First-principles data

bare non-crystalline InGaZnO4, surface Zn atom (bonded to H and 3 O; 0.9 Å below the adsorbate-free surface's top heavy atom) beside intact adsorbed SiHCl3, adsorbate coverage of 0.86 per nm² by PBEsol ΔSCF on r2SCAN+rVV10 geometries (remark: its lab check passed, but had no case like this; one small patch, and a learned potential made the glass; partly dissociated, with a bond stretched by over 18%; at best metastable, as a reacted form is lower) → XPS chemical shift of Zn 2p3/2 from the substrate component 1.29 eV
hydroxylated wurtzite ZnO(0001), with 5.6 bridging OH per nm², Zn atom (in HOZn; bonded to O, and to 2 O of the surface) of the adsorbed product of the step O-ZnEt* + H2O → O-Zn(OH)* + C2H6 (earlier: ZnEt2 binds at O-H and loses Et as C2H6), coverage 0.92 per nm² by r2SCAN ΔSCF on r2SCAN+rVV10 geometries (remark: not checked against measurements; the slab has an unscreened polarization field; the product may have lower forms) → core-level Zn 2p3/2 binding-energy shift (relative to Zn bonded to 2 C in gaseous ZnEt2) -3.37 eV, initial-state part of the Zn 2p3/2 shift (relative to Zn bonded to 2 C in gaseous ZnEt2) -2.44 eV, final-state (screening) part of the Zn 2p3/2 shift (relative to Zn bonded to 2 C in gaseous ZnEt2) -0.93 eV